Computed values

Within DFT-PBEsol, BeZnS2 in P-4m2 (-1.2% uniaxial strain along [001]) is found to have an average Poisson strain of 0.432 %.
theta-TaN in P-6m2 (+0.75% uniaxial strain along [1-100]) was studied in DFT-PBEsol, where its average Poisson strain equals -0.158 %.
Within DFT-PBEsol, beta-cristobalite O₂Si in I-42d, tetragonal (ε_[001] = -1%, uniaxial) is found to have an average Poisson strain of 0.322 %.
Within DFT-PBEsol, hexagonal B₂Re in P6₃/mmc, hexagonal (ε_[0001] = +0.5%, uniaxial) is found to have an average Poisson strain of -0.072 %.
tetragonal C₂Sr in I4/mmm, tetragonal (ε_[110] = +1%, uniaxial) was studied in DFT-r2SCAN, where its average Poisson strain equals -0.123 %.
ordered Sn₀.₅Si₀.₅O₂ in I-4, tetragonal (ε_[001] = -3.6%, uniaxial) was studied in DFT-r2SCAN, where its average Poisson strain equals 1.344 %.
Within DFT-PBEsol, B11 AgZr (ε_[110] = +2.4%, uniaxial) is found to have an average Poisson strain of -0.674 %.
Within DFT-PBEsol, Ni₂Ta in I4/mmm, tetragonal (ε_[110] = +2%, uniaxial) is found to have an average Poisson strain of -0.439 %.
Nb2AlC MAX phase in P63/mmc (+2.4% uniaxial strain along [0001]) was studied in DFT-PBEsol, where its average Poisson strain equals -0.645 %.
AlBaGeH in P3m1, trigonal (ε_[0001] = +0.8%, uniaxial) was studied in DFT-PBEsol, where its average Poisson strain equals -0.140 %.
CGeTi₂ MAX phase in P6₃/mmc, hexagonal (ε_[0001] = -1.5%, uniaxial) was studied in DFT-PBEsol, where its average Poisson strain equals 0.409 %.
Within DFT-PBEsol, shandite Ni₃S₂Sn₂ (ε_[0001] = -1.2%, uniaxial) is found to have an average Poisson strain of 0.432 %.